DFT results

DFT-HSE06 predicts that a SrZn2As2(10-12) slab in #164 (terminated by half a layer of Sr over Zn, from the bulk band edges) has an ionisation energy of 3.33 eV.
DFT-HSE06 gives a β-FeP4(131) slab (terminated by P over P and Fe, from the bulk band edges) an ionisation energy of 5.83 eV.
DFT-r2SCAN gives the (100) surface of TlBa2PrCu2O7 in P4/mmm (ending in Tl0.5O (out of TlCu2O4) over Ba2PrO3, from the bulk band edges) (remark: 4f levels left out) an ionisation energy of 4.28 eV.
DFT-HSE06 predicts that a C6H5K2NaO7(010) slab in #2 (terminated by K over 2 O, from the bulk band edges) has an ionisation energy of 5.73 eV.
DFT-HSE06 predicts that a Sr3WO6(111) slab in #12 (terminated by O over O and O, from the bulk band edges) has an ionisation energy of 6.41 eV.
DFT-HSE06 predicts that a HfTiO4(-111) slab in #2 (terminated by O over O and O, from the bulk band edges) has an ionisation energy of 8.54 eV.
r2SCAN+rVV10 predicts that a BiN2F3(012) slab in #11 (terminated by Bi over NF, from the bulk band edges) has an ionisation energy of 7.52 eV.
DFT-HSE06 predicts that the (11-1) surface of Ba3MoO6 in C2/m (ending in O over BaMoO2, from the bulk band edges) has an ionisation energy of 5.74 eV.
DFT-HSE06 gives a V9Te8(100) slab in #1 (terminated by 2 Te over V, from the bulk band edges) an ionisation energy of 5.73 eV.
DFT-r2SCAN predicts that the (103) surface of Ruddlesden-Popper SrLa2Al2O7 in I4/mmm (ending in half a plane of Sr over O, from the bulk band edges) has an ionisation energy of 4.76 eV.
DFT-HSE06 gives a Co3Fe(PO4)4(010) slab in #6 (terminated by 2 O over Co2P2O4, from the bulk band edges) an ionisation energy of 9.77 eV.
DFT-HSE06 predicts that the (001) surface of Ba3IrO6 in C2/m (ending in half a plane of Ba over O, from the bulk band edges) has an ionisation energy of 3.24 eV.